HfTi₂Sb [I4̄] / r2SCAN / magnetic moment 0.00 μB per atom
RbRu₂P₂ [I4/mmm] / r2SCAN+rVV10 / magnetic moment 0.00 μB per atom
MgPt₂ZnH [P4/mmm] / PBE / magnetic moment 0.00 μB per atom
TiReTc2 [P4/mmm] / PBE / magnetic moment 0.00 μB per atom
PtAg [P4/mmm] / r2SCAN / magnetic moment 0.00 μB per atom
Th₃Zr₂BBi₃ [P6₃/mcm] / r2SCAN+rVV10 / magnetic moment 0.00 μB per atom
ScICl₄ [C2/c] / r2SCAN+rVV10 / magnetic moment 0.00 μB per atom
TbNiIn₂ [Cmcm] / r2SCAN (remark: 4f moments left out) / magnetic moment 0.00 μB per atom
ZrRuRhSn [F4̄3m] / r2SCAN / magnetic moment 0.25 μB per atom
CaNiO₂ [R3̄m] / r2SCAN+U / magnetic moment 0.00 μB per atom
Zn₂TaN₃ [Cmc2₁] / r2SCAN / magnetic moment 0.00 μB per atom
Li₂CuSb [F4̄3m] / r2SCAN / magnetic moment 0.00 μB per atom
lithium metaantimonate [R3c] / r2SCAN+rVV10 / magnetic moment 0.00 μB per atom
Ge4Si [I41/a] / r2SCAN+rVV10 / magnetic moment 0.00 μB per atom
RbBi(IO₃)₄ [Cc] / r2SCAN+rVV10 / magnetic moment 0.00 μB per atom
FePdH2 [P-4m2] / r2SCAN / magnetic moment 0.00 μB per atom